{"formula": "UCuC2 (uranium copper carbide)", "sg": "No. 129", "xc": "MACE-MPA-0 (machine-learned potential)", "incompressibility [GPa]": 202}
{"formula": "CrAs2 (chromium arsenide)", "sg": "No. 36", "xc": "PET-OMat-S (machine-learned potential)", "incompressibility [GPa]": 123}
{"formula": "ordered In0.25Ga0.75P0.5Sb0.5", "sg": "No. 35", "xc": "SG4", "incompressibility [GPa]": 62}
{"formula": "NbW2Ge2Si4", "sg": "No. 42", "xc": "GGA-PBEsol", "incompressibility [GPa]": 203}
{"formula": "Ta6FeSb2 (tantalum iron antimonide)", "sg": "No. 189", "xc": "MACE-MPA-0 (machine-learned potential)", "incompressibility [GPa]": 212}
{"formula": "ScFeC2 (scandium iron carbide)", "sg": "No. 38", "case": "constrained to the ErFeC2 lattice", "xc": "SevenNet-0 (machine-learned potential)", "incompressibility [GPa]": 108}
{"formula": "Ti2Zr2O (titanium zirconium oxide)", "sg": "No. 123", "case": "constrained to the Hf2Zr2O lattice", "xc": "BEEF-vdW", "incompressibility [GPa]": 85}
{"formula": "ZrPt5Ag2", "sg": "I4/mmm", "case": "on the lattice of ZrPt5Cu2", "xc": "SevenNet-l3i5 (machine-learned potential)", "incompressibility [GPa]": 289}